## orthorhombic Hf₂ZrC₃ [Pnma]
DFT-r2SCAN results
L* (CIELAB colour): 72
a* value: 1
colour coordinate b*: 4
CIELAB chroma C*: 4

## monoclinic Y₂IrGa₂ [C2/m]
DFT-r2SCAN results
L* (CIELAB colour): 74
a* value: 0.00
colour coordinate b*: 3
CIELAB chroma C*: 3

## TaAl10 [Fd-3m]
DFT-r2SCAN results
L* (CIELAB colour): 84
a* value: 1
colour coordinate b*: -1
CIELAB chroma C*: 1

## CaRh4As3 [P4/mmm]
DFT-r2SCAN results
L* (CIELAB colour): 79
a* value: 0.00
colour coordinate b*: 6
CIELAB chroma C*: 6